At the r2SCAN level, UPtSi [C2/m] shows a calculated density of 13.30 g/cm³, an E_hull (compound itself excluded from the hull) of 78 meV/atom, a cohesive energy (E_coh) of 6.13 eV per atom and a density of states at the Fermi energy of 0.83 per eV per atom. According to r2SCAN+rVV10, Sc7Ni2Te2 [Imm2] has a calculated density of 4.87 g/cm³, an E_hull (compound itself excluded from the hull) of 7 meV/atom, a cohesive energy (E_coh) of 4.73 eV per atom and a density of states at the Fermi energy of 0.74 per eV per atom. According to r2SCAN, La3Pd3Cu2 [Cmcm] has a calculated density of 7.99 g/cm³, an E_hull (compound itself excluded from the hull) of 41 meV/atom, a cohesive energy (E_coh) of 4.59 eV per atom and a density of states at the Fermi energy of 0.54 per eV per atom. At the r2SCAN level, Y4CoSe3 [Pm-3m] shows a calculated density of 5.69 g/cm³, an E_hull (compound itself excluded from the hull) of 175 meV/atom, a cohesive energy (E_coh) of 5.01 eV per atom and a density of states at the Fermi energy of 0.85 per eV per atom. At the r2SCAN level, La5Pd2Sb [I4/mcm] shows a calculated density of 7.16 g/cm³, an E_hull (compound itself excluded from the hull) of 45 meV/atom, a cohesive energy (E_coh) of 4.59 eV per atom and a density of states at the Fermi energy of 0.93 per eV per atom. According to r2SCAN+D4, Cd5OS4 [I-4] has a calculated density of 5.11 g/cm³ and an E_hull (compound itself excluded from the hull) of 42 meV/atom. At the r2SCAN+U level, gamma-NaFeO2 shows a calculated density of 3.31 g/cm³ and an E_hull (compound itself excluded from the hull) of 10 meV/atom. In the lab, NaFeO2 (phase not stated) shows a density of 4.05 g/cm³. At the r2SCAN+rVV10 level, CdSe2O5 [C2/c] shows a calculated density of 4.96 g/cm³, an E_hull (compound itself excluded from the hull) of -2 meV/atom and a cohesive energy (E_coh) of 3.64 eV per atom. At the r2SCAN level, Co5Pt7 [Cm] shows a calculated density of 16.70 g/cm³, an E_hull (compound itself excluded from the hull) of 45 meV/atom, a cohesive energy (E_coh) of 5.38 eV per atom and a density of states at the Fermi energy of 0.61 per eV per atom. According to r2SCAN+rVV10, Sm3TaO4Br6 [P63/m] has a calculated density of 6.51 g/cm³ and an E_hull (compound itself excluded from the hull) of 24 meV/atom. According to r2SCAN, PdBi [Cmc21] has a calculated density of 12.21 g/cm³, a cohesive energy (E_coh) of 3.45 eV per atom and a density of states at the Fermi energy of 0.41 per eV per atom. In the lab, PdBi (sobolevskite, P63/mmc) shows a density of 11.88 g/cm³ (X-ray density). At the r2SCAN+rVV10 level, Th2S3-type Ti2O3 shows a calculated density of 5.34 g/cm³, an E_hull (compound itself excluded from the hull) of -42 meV/atom and a cohesive energy (E_coh) of 6.92 eV per atom. As measured, Ti2O3 (R-3c) has a cohesive energy of 6.7 eV per atom (heat of atomization of crystalline solid). As measured, Ti2O3 (α-Al2O3 type, R-3c) has a density of 4.58 g/cm³ (296 K, X-ray density). According to r2SCAN, KRh2B2 [I4/mmm] has a calculated density of 4.94 g/cm³, an E_hull (compound itself excluded from the hull) of 27 meV/atom, a cohesive energy (E_coh) of 5.12 eV per atom and a density of states at the Fermi energy of 0.23 per eV per atom. At the r2SCAN+U level, gamma-Fe2WO6 shows a calculated density of 6.82 g/cm³ and an E_hull (compound itself excluded from the hull) of 10 meV/atom. At the r2SCAN level, PdZnIn [Cmcm] shows a calculated density of 9.20 g/cm³, an E_hull (compound itself excluded from the hull) of 28 meV/atom, a cohesive energy (E_coh) of 3.10 eV per atom and a density of states at the Fermi energy of 0.27 per eV per atom. According to r2SCAN, KNd2NbO6 [C2/m] has a calculated density of 5.67 g/cm³ and an E_hull (compound itself excluded from the hull) of -28 meV/atom. At the r2SCAN+rVV10 level, MgCr2O4 [Fd-3m] shows a calculated density of 4.45 g/cm³, an E_hull (compound itself excluded from the hull) of -37 meV/atom and a cohesive energy (E_coh) of 5.64 eV per atom. Experimentally, MgCr2O4 (Fd-3m) has a density of 4.39 g/cm³ (293 K). According to r2SCAN+U, Cu8PdAl15O32 [C2/m] has a calculated density of 4.79 g/cm³, an E_hull (compound itself excluded from the hull) of 49 meV/atom and a density of states at the Fermi energy of 0.15 per eV per atom. At the r2SCAN+U level, Ba15SrCu8O24 [C2] shows a calculated density of 6.22 g/cm³ and an E_hull (compound itself excluded from the hull) of 4 meV/atom. At the r2SCAN level, NaSr2O [Cmme] shows a calculated density of 2.33 g/cm³, an E_hull (compound itself excluded from the hull) of 52 meV/atom, a cohesive energy (E_coh) of 3.32 eV per atom and a density of states at the Fermi energy of 0.45 per eV per atom. At the r2SCAN level, In2TeSe [Pm] shows a calculated density of 5.28 g/cm³, an E_hull (compound itself excluded from the hull) of 9 meV/atom and a cohesive energy (E_coh) of 2.97 eV per atom. According to r2SCAN, In2AsS [P4/mmm] has a calculated density of 6.25 g/cm³, an E_hull (compound itself excluded from the hull) of 109 meV/atom, a cohesive energy (E_coh) of 3.09 eV per atom and a density of states at the Fermi energy of 0.23 per eV per atom. At the r2SCAN+rVV10 level, PrCuSb2 [P4/nmm] shows a calculated density of 7.71 g/cm³, an E_hull (compound itself excluded from the hull) of -11 meV/atom and a density of states at the Fermi energy of 0.30 per eV per atom. At the r2SCAN+rVV10 level, Na2PtTe2 [Cmc21] shows a calculated density of 6.16 g/cm³, an E_hull (compound itself excluded from the hull) of 24 meV/atom and a cohesive energy (E_coh) of 3.46 eV per atom.